When Si dangling bond with two Si and one O back bonds near the Si(001)/HfSiO4 interface (0.6 Å into the Si from interface 2, the lower (001) face of Si against HfSiO4, total charge 0, reaction: Si-H → bare Si + H on a nearby anion) is calculated with r²SCAN + harmonic transition-state theory (remark: one path at one site in one model; only H's modes are counted, with one too many at the saddle; no tunnelling; the same calculation in HSE06 missed its lab check), the KIE (kH/kD) of the forward reaction at 125 °C is 0.8, the KIE (kH/kD) of the forward reaction at 400 °C is 0.9, the reverse H/D kinetic isotope effect at 125 °C is 1.6 and the reverse H/D kinetic isotope effect at 400 °C is 1.3.
We ran r²SCAN + harmonic transition-state theory on a threefold-coordinated Ga atom with one dangling bond and three N neighbours, near the interface between SiO2 and the polar faces of GaN (0.7 Å into the GaN from interface 1, the Ga face, (0001), of GaN against SiO2, total charge 0, reaction: Ga• + H2S → Ga-SH + H) (remark: one path at one site in one model; a route with other bond changes is lower; the released atom ends up bonded, not free; more than one step, with one saddle converged; only H's modes are counted, with one too many at the saddle; no tunnelling; not checked against measurements) and found that its KIE (kH/kD) of the forward reaction at 125 °C is 1.0, its KIE (kH/kD) of the forward reaction at 400 °C is 1.0, its reverse H/D kinetic isotope effect at 125 °C is 2.4 and its reverse H/D kinetic isotope effect at 400 °C is 1.5.
We ran r²SCAN + harmonic transition-state theory on a near-interface O vacancy in interface model 3 of SiO2 on Si(001) (0.1 Å into the amorphous SiO2 from interface 1, total charge +1, reaction: Si-H-Si → Si-Si + H on a nearby anion) (remark: one path at one site in one model; more than one step, with one saddle converged; only H's modes are counted; no tunnelling; not checked against measurements) and found that its KIE (kH/kD) of the forward reaction at 125 °C is 2.4, its KIE (kH/kD) of the forward reaction at 400 °C is 1.8, its reverse H/D kinetic isotope effect at 125 °C is 5.0 and its reverse H/D kinetic isotope effect at 400 °C is 2.6.
When near-interface regular Si–O bond, a-HfO2 on a-SiO2 (1.3 Å into the amorphous SiO2 from interface 1, total charge 0, reaction: among the atoms of Si-O + HCl, a step that breaks Cl-H and forms O-H and Si-Cl) is calculated with r²SCAN + harmonic transition-state theory (remark: one path at one site in one model; a more direct path may be much lower; more than one step, with one saddle converged; only H's modes are counted, with one too many at the saddle; no tunnelling; not checked against measurements), the KIE (kH/kD) of the forward reaction at 125 °C is 1.2 and the KIE (kH/kD) of the forward reaction at 400 °C is 1.1.
When a Ge dangling bond (backed by two Si and one Ge) near the interface of SiO2 on relaxed Si0.5Ge0.5(001) (0.5 Å into the Si0.5Ge0.5 from interface 2, total charge +1, reaction: Ge-H + H in a bond of the channel → bare Ge + H2) is calculated with r²SCAN + harmonic transition-state theory (remark: one path at one site in one model; the reactants have a lower arrangement; only H's modes are counted; no tunnelling; the same calculation in HSE06 missed its lab check), the KIE (kH/kD) of the forward reaction at 125 °C is 2.7 and the KIE (kH/kD) of the forward reaction at 400 °C is 1.9.